{"compound": "fluorinated monoclinic HfO2(-111), with 18.3 F per nm²", "system": "C atom (bonded to 3 H and N; 5.7 Å above the adsorbate-free surface's top heavy atom; one of 5 alike) of intact adsorbed HfCp(NMe2)3, coverage 0.76 per nm²", "method": "PBEsol ΔSCF on r2SCAN+rVV10 geometries", "remark": "its lab check passed, but had no case like this; the surface is metastable, as it has a lower form; a bond of the surface opens", "C 1s binding energy (referenced to the vacuum level of the adsorbate-free surface, calibrated to one measured line) [eV]": 292.21}